First-principles data

[PBEsol+SOC] trigonal Pb2Mn3Sc (space group P-3m1) (remark: not the ground state; doubtful: the cell and its end members may not have kept one structure): alloy formation enthalpy from the P63/mmc parent compounds Sc2Pb and Mn2Pb = -86.95 meV per atom